With transition-state theory on rev-vdW-DF2//r2SCAN+rVV10, we obtain for the reaction O-H* + HfCl4 → O-HfCl3* + HCl at a full inhibitor layer of (dimethylamino)trimethylsilane (bound by SiMe3(NMe2) + H* → SiC3H9* + C2H7N; 3.9 per nm²) on a-Ta2O5 with an OH site density of 4.7 sites/nm² (lateral cell area 1.27 nm², under 10 Pa of gas) (remark: not checked against measurements; a higher saddle may lie on the way; an unconfirmed saddle; one patch of a glass that a learned potential made; the slab has a lower form; with estimated vibrations) a log10 of the net rate per site in s⁻¹, ignoring competing reactions (150 °C) of -32.6, a log10 of the net rate per site in s⁻¹, ignoring competing reactions (250 °C) of -26.5 and a log10 of the net rate per site in s⁻¹, ignoring competing reactions (350 °C) of -22.3.

With transition-state theory on HSE06-D3(BJ)//r2SCAN+rVV10, we obtain for the reaction Ru(chd)(CO)3 → RuC9H8O3(NH2)* (in which the surface's Si-N bond parts, with what it took from the surface in brackets; Ru(chd)(CO)3 = tricarbonyl(1,3-cyclohexadiene)ruthenium) at a full inhibitor layer of acetic acid (bound by AcOH + NH2* → C2H3O2* + NH3; 4.3 per nm²), less one molecule per cell, on a-Si3N4 with 4.3 NH2/nm² and 4.3 NH/nm² (lateral cell area 1.16 nm², under 10 Pa of gas) (remark: not checked against measurements; its edge-sharing tetrahedra may be unusually reactive; one patch of a glass that a learned potential made; the product can fall back, so it assumes a further step that takes 1 s; the slab has a lower form; with estimated vibrations) a log10 of the net rate per site in s⁻¹, ignoring competing reactions (150 °C) of -10.9, a log10 of the net rate per site in s⁻¹, ignoring competing reactions (250 °C) of -9.5 and a log10 of the net rate per site in s⁻¹, ignoring competing reactions (350 °C) of -9.0.

With transition-state theory on r2SCAN+rVV10, we obtain for the reaction CF3COOH → O2CCF3* + H* (with the H going to the surface's N) on clean TiN(100) surface (lateral cell area 1.16 nm², under 10 Pa of gas) (remark: this method missed its lab check on sticking probabilities; no saddle was found; the product can fall back, so it assumes a further step that takes 1 s) a log10 of the net rate per site in s⁻¹, ignoring competing reactions (150 °C) of 4.4, a log10 of the net rate per site in s⁻¹, ignoring competing reactions (250 °C) of 4.3, a log10 of the net rate per site in s⁻¹, ignoring competing reactions (350 °C) of 2.8 and a log10 of the net rate per site in s⁻¹, ignoring competing reactions (450 °C) of 0.5.

Calculations on the reaction AlMe3 → AlMe2* + Me* (AlMe3 = trimethylaluminium) at a full inhibitor layer of (dimethylamino)trimethylsilane (bound by SiMe3(NMe2) → SiC5H14N* + ½ H2; 1.9 per nm²), less one molecule per cell, on bare Ru(0001) (1.57 nm² cell, gas at 10 Pa) with transition-state theory on rev-vdW-DF2//r2SCAN+rVV10 (remark: not checked against measurements; from a constrained structure, not a true saddle; the product can fall back, so it assumes a further step that takes 1 s; with estimated vibrations) yield a log10 of the net rate per site in s⁻¹, ignoring competing reactions (150 °C) of 4.1, a log10 of the net rate per site in s⁻¹, ignoring competing reactions (250 °C) of 3.4 and a log10 of the net rate per site in s⁻¹, ignoring competing reactions (350 °C) of 1.5.

Calculations on the reaction Hf(NMe2)4 → HfC8H24N4(H)* (in which the surface's O-H bond parts, with what it took from the surface in brackets; Hf(NMe2)4 = tetrakis(dimethylamido)hafnium) on a-HfO2 with an OH site density of 6.7 sites/nm² (lateral cell area 1.19 nm², under 10 Pa of gas) with transition-state theory on r2SCAN+rVV10 (remark: this method missed its lab check on sticking probabilities; from a constrained structure, not a true saddle; includes a rearrangement of the surface; one patch of a glass that a learned potential made; the product can fall back, so it assumes a further step that takes 1 s; with estimated vibrations) yield a log10 of the net rate per site in s⁻¹, ignoring competing reactions (150 °C) of 4.1, a log10 of the net rate per site in s⁻¹, ignoring competing reactions (250 °C) of 4.1, a log10 of the net rate per site in s⁻¹, ignoring competing reactions (350 °C) of 2.3 and a log10 of the net rate per site in s⁻¹, ignoring competing reactions (450 °C) of -0.9.

Calculations on the reaction [C4H4N]* + Hf(NMe2)4 → NMe2* + [C4H4N]Hf(NMe2)3* (Hf(NMe2)4 = tetrakis(dimethylamido)hafnium) at a full inhibitor layer of pyrrole (bound by pyrrole → C4H4N* + ½ H2; 4.0 per nm²), less one molecule per cell, on clean Cu(111) surface (lateral cell area 1.48 nm², under 10 Pa of gas) with transition-state theory on rev-vdW-DF2//r2SCAN+rVV10 (remark: not checked against measurements; the product can fall back, so it assumes a further step that takes 1 s; with estimated vibrations) yield a log10 of the net rate per site in s⁻¹, ignoring competing reactions (150 °C) of -6.3, a log10 of the net rate per site in s⁻¹, ignoring competing reactions (250 °C) of -8.6 and a log10 of the net rate per site in s⁻¹, ignoring competing reactions (350 °C) of -10.2.

Calculations on the reaction O-H* + MoO2Cl2 → O-MoO2Cl* + HCl at a full inhibitor layer of tris(dimethylamino)(methyl)silane (bound by SiMe(NMe2)3 + H* → SiC5H15N2* + C2H7N; 1.4 per nm²) on a-SiO2 with an OH site density of 4.1 sites/nm² (lateral cell area 1.45 nm², under 10 Pa of gas) with transition-state theory on rev-vdW-DF2//r2SCAN+rVV10 (remark: not checked against measurements; one patch of a glass that a learned potential made; the slab has a lower form; with estimated vibrations) yield a log10 of the net rate per site in s⁻¹, ignoring competing reactions (250 °C) of -2.8, a log10 of the net rate per site in s⁻¹, ignoring competing reactions (400 °C) of -2.5 and a log10 of the net rate per site in s⁻¹, ignoring competing reactions (550 °C) of -2.3.

Calculations on the reaction [C4H9O3P]H* + Ru(EtCp)2 → [C4H9O3P]Ru(EtCp)* + EtCpH (Ru(EtCp)2 = bis(ethylcyclopentadienyl)ruthenium) at a full inhibitor layer of butylphosphonic acid (bound by BuPO3H2 + OH* → PC4H10O3* + H2O; 5.4 per nm²), less one molecule per cell, on a-Al2O3 with an OH site density of 7.2 sites/nm² (lateral cell area 1.11 nm², under 10 Pa of gas) with transition-state theory on ωB97M-V//r2SCAN+rVV10 (remark: not checked against measurements; one patch of a glass that a learned potential made; the reference layer relaxed to a lower form; the slab has a lower form; with estimated vibrations) yield a log10 of the net rate per site in s⁻¹, ignoring competing reactions (150 °C) of -23.2, a log10 of the net rate per site in s⁻¹, ignoring competing reactions (250 °C) of -19.3 and a log10 of the net rate per site in s⁻¹, ignoring competing reactions (350 °C) of -16.6.

Calculations on the reaction O-H* + Hf(NMe2)4 → O-Hf(NMe2)3* + HNMe2 (Hf(NMe2)4 = tetrakis(dimethylamido)hafnium) at a full inhibitor layer of butanethiol (bound by BuSH + OH* → C4H9S* + H2O; 3.0 per nm²), less one molecule per cell, on hydroxylated monoclinic ZrO2(-111), with 4.5 bridging OH per nm² (1.33 nm² cell, gas at 10 Pa) with transition-state theory on rev-vdW-DF2//r2SCAN+rVV10 (remark: not checked against measurements; an unconfirmed saddle; the separated products may be too high; with estimated vibrations) yield a log10 of the net rate per site in s⁻¹, ignoring competing reactions (150 °C) of -4.9, a log10 of the net rate per site in s⁻¹, ignoring competing reactions (250 °C) of -5.5 and a log10 of the net rate per site in s⁻¹, ignoring competing reactions (350 °C) of -5.9.

With transition-state theory on optB88-vdW//r2SCAN+rVV10, we obtain for the reaction [CH3O3S]* + Hf(NMe2)4 → NMe2* + [CH3O3S]Hf(NMe2)3* (Hf(NMe2)4 = tetrakis(dimethylamido)hafnium) at a full inhibitor layer of methanesulfonic acid (bound by MeSO3H → CH3SO3* + ½ H2; 6.1 per nm²), less one molecule per cell, on bare W(110) (1.48 nm² cell, gas at 10 Pa) (remark: not checked against measurements; a lower path may exist; an unconfirmed saddle; its electronic state is in doubt; the product can fall back, so it assumes a further step that takes 1 s; with estimated vibrations) a log10 of the net rate per site in s⁻¹, ignoring competing reactions (150 °C) of -25.3, a log10 of the net rate per site in s⁻¹, ignoring competing reactions (250 °C) of -24.2 and a log10 of the net rate per site in s⁻¹, ignoring competing reactions (350 °C) of -23.5.

With transition-state theory on r2SCAN+rVV10, we obtain for the reaction O-H* + Hf(NMe2)4 → O-Hf(NMe2)3* + HNMe2 (Hf(NMe2)4 = tetrakis(dimethylamido)hafnium) at a full inhibitor layer of aniline (bound by aniline + OH* → C6H6N* + H2O; 3.6 per nm²), less one molecule per cell, on OH-covered wurtzite CoO(0001) (5.7 bridging OH/nm²) as a model for the native oxide on Co (lateral cell area 1.40 nm², under 10 Pa of gas) (remark: not checked against measurements; other bonds change too; the reference layer relaxed to a lower form; with estimated vibrations) a log10 of the net rate per site in s⁻¹, ignoring competing reactions (150 °C) of -6.8, a log10 of the net rate per site in s⁻¹, ignoring competing reactions (250 °C) of -6.5 and a log10 of the net rate per site in s⁻¹, ignoring competing reactions (350 °C) of -6.3.

Calculations on the reaction O-H* + Hf(NMe2)4 → O-Hf(NMe2)3* + HNMe2 (Hf(NMe2)4 = tetrakis(dimethylamido)hafnium) at a full inhibitor layer of 3-hexyne (bound by hexyne + H* → C6H11*; 2.7 per nm²) on a-TiO2 with an OH site density of 4.1 sites/nm² (lateral cell area 1.46 nm², under 10 Pa of gas) with transition-state theory on HSE06-D3(BJ)//r2SCAN+rVV10 (remark: not checked against measurements; an unconfirmed saddle; one patch of a glass that a learned potential made; with estimated vibrations) yield a log10 of the net rate per site in s⁻¹, ignoring competing reactions (150 °C) of -11.5, a log10 of the net rate per site in s⁻¹, ignoring competing reactions (250 °C) of -10.6 and a log10 of the net rate per site in s⁻¹, ignoring competing reactions (350 °C) of -9.9.